{"formula": "orthorhombic VAlO₃", "sg": "Pnma", "xc": "MACE-MPA-0 (machine-learned potential)", "remark": "doubtful: it relaxed to a cell whose proportions differ from the given one's by over 8%", "volume [Å³/atom]": 9}
{"formula": "cubic NaTl₃", "sg": "Pm3̄m", "xc": "PBEsol", "remark": "without LO-TO splitting", "highest zone-center phonon [cm-1]": 142}
{"formula": "trigonal Ge₂VBiS₅", "sg": "P3m1", "xc": "LDA", "remark": "doubtful: it includes the strain energy of another functional's geometry", "formation energy [eV/atom]": -0.4}
{"formula": "VWN2", "sg": "Pmm2", "case": "-0.8% uniaxial strain along [001]", "xc": "PBE", "density of states within about 0.2 eV of the Fermi level [states/eV per atom]": 0.486, "mean Fermi velocity [10⁵ m/s]": 3.834, "energy relative to the unstrained cell [meV/atom]": 1.176, "uniaxial stress, positive in tension [GPa]": -4.668}
{"formula": "In4S3Se3", "sg": "P2/m", "xc": "PBE+D3(BJ)", "shear modulus (Hill average) [GPa]": 17.09, "Young's modulus (Hill average) [GPa]": 44.36, "Poisson's ratio (Hill average)": 0.298}
{"formula": "tetragonal GeScSbSe₄", "sg": "I4̄m2", "xc": "SevenNet-0 (machine-learned potential)", "volume [Å³/atom]": 26}
{"formula": "monoclinic NaOH", "sg": "P21/m", "case": "-2% uniaxial strain along [100]", "xc": "GW (G0W0 from PBE)", "theoretical band gap [eV]": 5.6}
{"formula": "monoclinic Li₄Nb₃Mn₃Te₂O₁₆", "sg": "Cm", "xc": "PBE", "remark": "not the ground state", "volume [Å³/atom]": 13}